Simulation summary

Task: estimate the r2SCAN on r2SCAN+rVV10 geometries result for an N atom (bonded to N and C, and to Si of the surface) of intact adsorbed benzotriazole on dried non-crystalline SiO2 with strained, surface-exposed Si and free OH at an areal density of 1.4 nm⁻² (coverage = 0.69/nm2) (remark: one small patch, and a learned potential made the glass; the surface is metastable, as it has a lower form).
Answer: ground-state q_Bader(N) -0.85 e, QTAIM charge of N in the presence of the core hole, including the hole's charge -0.91 e and ΔN_Bader of the adsorbate (core-hole state minus ground state, overestimates charge transfer) 0.12

Task: estimate the HSE06 result for nitrogen vacancy near the Si4O5N2/Si(001) interface (within a-Si4O5N2, 2.1 Å beyond interface 1, first shell of 3 Si) (remark: one site in one model; the defect moves or rebonds away from this site; includes a wider rearrangement of the stack; not converged with the cell's size; this method missed its lab check).
Answer: Fermi energy relative to the Si VBM at which charge states 0 and -1 are equally stable 0.96 eV, E_C − E_t (0/-1, Si) 0.17 eV, thermodynamic transition level ε(0/-1) relative to the valence band maximum of amorphous Si4O5N2 3.38 eV and E_CBM(a-Si4O5N2) − ε(0/-1) 2.62 eV

Q: What does rev-vdW-DF2 give for CH3NCH2(ads) → CH3NCH(ads) + H(ads) on the Mo(110) surface (remark: not checked against measurements)?
A: The reaction energy at infinite separation of the adsorbed species is -0.65 eV.

Q: What does a collision-limit estimate on r2SCAN-D4//PBE0-D3(BJ) with Lindemann falloff give for the gas-phase reaction AlH(CH3)F → AlHF + CH3 (remark: not checked against measurements)?
A: The decadic logarithm of the maximum rate coefficient in s⁻¹ at 300 °C in 100 Pa of N2 is -12.7.

Q: What does PBE0-D3(BJ) give for the gas-phase reaction MoF5(SMe) → MoF5 + SMe (remark: not checked against measurements)?
A: The BDE_298 is 130.2 kJ/mol and the entropy change of the reaction at 298 K and 1 bar is 183 J/(mol K).

Task: estimate the B3LYP-D4/C-PCM with no outer waters result for [Al(C6H16NO3)(OH)(H2O)4]³⁺ in aqueous solution (octahedral, singlet, ligand bound by 1 alcohol OH, protonated at alcohol O ×2, amine N and coordinated alcohol O; ligand, in any protonation state: triethanolamine).
Answer: O-H bond distance (most positive H) 0.972 Å, zero-point energy correction 933.7 kJ/mol and coordination number of Al 6

Q: What does RPBE give for orthorhombic platinum silicide (remark: not checked against measurements; the lattice has imaginary phonons at 295 K in one or more functionals)?
A: The Sharvin conductance per unit area through the (001) plane is 0.391 ×10¹⁵ S/m², the Sharvin conductance per unit area through the (100) plane is 0.438 ×10¹⁵ S/m², the Sharvin conductance per unit area through the (010) plane is 0.427 ×10¹⁵ S/m², the Sharvin conductance per unit area through the (110) plane is 0.436 ×10¹⁵ S/m², the Sharvin conductance per unit area through the (101) plane is 0.440 ×10¹⁵ S/m² and the Sharvin conductance per unit area through the (011) plane is 0.431 ×10¹⁵ S/m².

Q: What does r2SCAN+rVV10 give for oxygen-doped wurtzite Al0.75Sc0.25N (6.25% of the anion sites) with 2.08% compensating cation vacancies ((0001) growth plane, 0% biaxial strain, disorder represented by a single quasi-random Al35Sc12N45O3 supercell) (remark: not checked against measurements)?
A: The a is 3.221 Å and the lattice constant c is 4.999 Å.